| crystal | symmetry | system | method | remark | surface energy γ [J/m^2] |
|---|---|---|---|---|---|
| YScIr | Pnma | (001) surface, 4.3 Å film | DFT-PBEsol | - | 0.98 |
| V3PtN (vanadium platinum nitride) | C2/m, no. 12 | (100) slab, 8.8 Å film | PET-OMat-S (machine-learned potential) | - | 2.53 |
| MgIn8 | I4/mmm | (001) surface, 7.3 Å film | PET-OMAD-S (machine-learned potential) | - | 0.45 |
| Y3NiZn2Al3 intermetallic | P-62m, no. 189 | (10-10) slab, 6.0 Å film | BLYP | doubtful: it includes the strain energy of another functional's geometry | 1.15 |
| MoInO4 (molybdenum indium oxide) | Cmmm, no. 65 | (010) slab, 6.8 Å film | GAM | doubtful: it includes the strain energy of another functional's geometry | 0.41 |
| CaIrPtSi2 | P4/nmm | (100) surface, 6.1 Å film | DFT-HSE06 | doubtful: it includes the strain energy of another functional's geometry | 1.60 |
| WMo8 | I4/mmm | (100) surface, 9.4 Å film | EAM (force field) | - | 2.43 |
| ScInMnSe3 | Cmcm | (110) surface, 3.7 Å film | DFT-PBEsol | not the ground state | 0.62 |
| Zn3Cd2SSe4(100) | C2, no. 5 | 4.6 Å film | HISS | doubtful: it includes the strain energy of another functional's geometry | 0.66 |
| Nb2WSi2 | P4/mbm | (100) surface, 9.8 Å film | MS-PBEl | doubtful: it includes the strain energy of another functional's geometry | 2.47 |
| VFeGa | I4mm | (110) surface, 18.1 Å film | r2SCAN+rVV10 | - | 2.23 |
| LiTaCoAl intermetallic | F-43m, no. 216 | (110) slab, 4.2 Å film | DFT-r2SCAN | - | 2.17 |
| Nb4Sn3 intermetallic | I4/mmm, no. 139 | (101) slab, 10.6 Å film | DFT (LDA) | doubtful: it includes the strain energy of another functional's geometry | 2.03 |
| SbVO4(001) | P21/c, no. 14 | 10.3 Å film | HISS | not the ground state; doubtful: it includes the strain energy of another functional's geometry | 2.16 |
| CaNi2O5 (calcium nickel oxide) | Pmmn, no. 59 | (100) slab, 5.4 Å film | PET-OMat-S (machine-learned potential) | - | 0.75 |
| CoIn2 intermetallic | Fddd, no. 70 | (010) slab, 7.0 Å film | DFT-PBEsol | - | 1.11 |
| Li2SnO3 (lithium tin oxide) | Cmc21, no. 36 | (100) slab, 5.0 Å film | DFT-PBEsol | - | 0.60 |
| Mn2YPN(100) | Cmcm, no. 63 | 3.6 Å film | PET-OMat-S (machine-learned potential) | - | 1.71 |
| Tl2ZnF4 (thallium zinc fluoride) | I4/mmm, no. 139 | (100) slab, 4.1 Å film | DFT-HSE06 | - | 0.18 |
| Mg2RuGa | P63/mmc | (10-10) surface, 11.2 Å film | PET-OMAD-S (machine-learned potential) | - | 1.54 |
| MnFe2CoNi2 intermetallic | P4/mmm, no. 123 | (110) slab, 5.2 Å film | DFT-r2SCAN | doubtful: it includes the strain energy of another functional's geometry | 1.94 |
| YScCu intermetallic | P4/nmm, no. 129 | (101) slab, 11.1 Å film | r2SCAN+SOC | doubtful: it includes the strain energy of another functional's geometry | 1.31 |
| D022 Ni3W(100) | - | 7.1 Å film | DFT-HSE06 | doubtful: it includes the strain energy of another functional's geometry | 2.82 |
| Sc2Se3 | P21/m | (100) surface, 13.0 Å film | DFT (LDA) | doubtful: it includes the strain energy of another functional's geometry | 0.76 |
| Y2GaSi2 (yttrium gallium silicide) | Immm, no. 71 | (100) slab, 4.0 Å film | r2SCAN+D3(BJ) | - | 1.42 |
| Sr2In3Bi2 intermetallic | C2/m, no. 12 | (100) slab, 11.2 Å film | DFT-HSE06 | doubtful: it includes the strain energy of another functional's geometry | 0.36 |
| MgZr2In | I4/mmm | (100) surface, 10.9 Å film | DFT-PBEsol | - | 1.51 |
| AlB2-type CrB2(11-20) | P6/mmm, no. 191 | 5.9 Å film | DFT (LDA) | doubtful: it includes the strain energy of another functional's geometry | 3.06 |
| LiP (lithium phosphide) | P21/c, no. 14 | (010) slab, 12.3 Å film | r2SCAN+rVV10 | - | 0.91 |
| AlBN2(11-20) | R3m, no. 160 | 5.7 Å film | SCAN+rVV10 | doubtful: it includes the strain energy of another functional's geometry | 1.08 |
| Y5Bi4S (yttrium bismuth sulfide) | I4/m, no. 87 | (001) slab, 12.3 Å film | DFT-r2SCAN | - | 0.47 |
| Co2PtNi3 | R-3m | (0001) surface, 6.2 Å film | DFT-r2SCAN | - | 1.61 |